We ran LAK on orthorhombic TiPtNi2 in Cmcm (remark: doubtful: it includes the strain energy of another functional's geometry) and found that its enthalpy of formation is -0.59 eV/atom.
We ran HSE06 on rhombohedral InGa4P2As3 in R3m (remark: doubtful: it includes the strain energy of another functional's geometry) and found that its enthalpy of formation is -0.44 eV/atom.
We ran r2SCAN on tetragonal Sr4Zn in I4/mmm and found that its enthalpy of formation is -0.07 eV/atom.
We ran MS0 on Co3NiMn4 in Im-3m and found that its enthalpy of formation is -0.27 eV/atom.
When In3Ga2AsBi4 in Imm2 is calculated with SCAN+rVV10 (remark: doubtful: it includes the strain energy of another functional's geometry), the enthalpy of formation is -0.05 eV/atom.
We ran rVV10 on monoclinic Au2Al2Se3S in Pm and found that its enthalpy of formation is -0.60 eV/atom.
We ran SevenNet-l3i5 (machine-learned potential) on monoclinic Mg2ZnCdTe4 in Pm and found that its enthalpy of formation is -0.67 eV/atom.
We ran r2SCAN on orthorhombic La2AlGa in Amm2 and found that its enthalpy of formation is -0.56 eV/atom.
We ran LDA on monoclinic Zn2Sn2AsBi3 in C2 and found that its enthalpy of formation is 0.05 eV/atom.
We ran PET-OMAD-S (machine-learned potential) on trigonal MgHg2Te3 in P3m1 and found that its enthalpy of formation is -0.36 eV/atom.
When tetragonal Ca2AgIn in P4/mmm is calculated with PET-OMat-S (machine-learned potential), the enthalpy of formation is -0.40 eV/atom.
We ran LDA on LaIn2NC2 in P-3m1 (remark: doubtful: it includes the strain energy of another functional's geometry) and found that its enthalpy of formation is 0.65 eV/atom.
When NbP2 in C2/m is calculated with PBEsol, the enthalpy of formation is -0.80 eV/atom.
When cubic FeRh2In in Fm-3m is calculated with MACE-MPA-0 (machine-learned potential), the enthalpy of formation is -0.23 eV/atom.
When tetragonal Mg2HfPt3 in P4/mmm is calculated with HSE06, the enthalpy of formation is -1.05 eV/atom.
When orthorhombic Y2Mn2FeCoGe4 in C222 is calculated with LDA (remark: doubtful: it includes the strain energy of another functional's geometry), the enthalpy of formation is -0.45 eV/atom.